{"formula": "isolated Pd adatom on Hf(0001)", "xc": "GGA-PBEsol", "nearest-neighbour distance to Hf at the preferred adsorption site [Å]": 2.61, "adatom z coordinate at its ground-state site, with the clean surface's topmost atom at z = 0 [Å]": 1.86, "size of the adatom's Hirshfeld spin moment at its lowest-energy binding site [μB]": 0.00, "energy in the hcp hollow less that in the fcc hollow [eV]": 0.255}